Calculated properties

Q: What does r2SCAN+rVV10 give for ReTe2 in P63/mmc?
A: The density of states within about 0.2 eV of the Fermi level is 0.713 states/eV per atom.

Q: What does TPSS give for tetragonal Y₂ZrO₃ in I4/mmm (on the lattice of Y2ZrN3) (remark: doubtful)?
A: The density of states within about 0.2 eV of the Fermi level is 0.338 states/eV per atom.